oxygen–krypton neutral-atom pair in isolation, lowest electronic state found by scalar-relativistic r2SCAN → energy of the next electron configuration found above the lowest (2.6 Å apart) 0.38 eV, energy of the next electron configuration found above the lowest (2.8 Å apart) 0.21 eV